First-principles data

orthorhombic W2RuNi (space group Pmm2) by DFT-LDA => formation energy per atom 0.04 eV/atom
trigonal NbW3MoC5 (space group P3m1) by DFT (r2SCAN) => formation energy per atom -0.23 eV/atom
tetragonal Ag4Sn (space group I4/m) by r2SCAN+rVV10 (remark: doubtful: it includes the strain energy of another functional's geometry) => formation energy per atom 0.01 eV/atom
orthorhombic Ba2MgS3 (space group Immm) by WC (remark: doubtful: it includes the strain energy of another functional's geometry) => formation energy per atom -1.78 eV/atom
orthorhombic ordered PbGe0.5Si0.5 (space group I2_12_12_1) by MS1 (remark: doubtful: it includes the strain energy of another functional's geometry) => formation energy per atom 0.31 eV/atom
rhombohedral La2Rh (space group R-3m) by DFT (r2SCAN) (remark: doubtful: it relaxed to a cell whose proportions differ from the given one's by over 8%) => formation energy per atom -0.62 eV/atom
rhombohedral Pb2Zn3S2Se3 (space group R3m) by rev-vdW-DF2 (remark: doubtful: it includes the strain energy of another functional's geometry) => formation energy per atom -0.53 eV/atom
orthorhombic Ti4C3Si (space group Pmm2) by MS-PBEl => formation energy per atom -0.27 eV/atom